crystal  space group  case  method  remark  formation energy [eV]
Y10In3Te3  P-62m  neutral Te on the Y site (Te_Y) (next to 3 In, 2 Te and 10 Y), 32-atom supercell, elemental reference states  LDA  doubtful: it includes the strain energy of another functional's geometry  0.57
ordered In0.25Ga0.75P0.5As0.5  Amm2  neutral Ga vacancy defect (v_Ga) (site 1 of 2), 32-atom supercell, elemental reference states  r²SCAN  doubtful  3.94